- β-MgMoO4 [C2/m], P_Mg (site 1 of 2), with 25% phosphorus: DFT (PBEsol) (remark: doubtful: two programs disagree under PBEsol) maximum atom-resolved spin moment 0.342 μ_B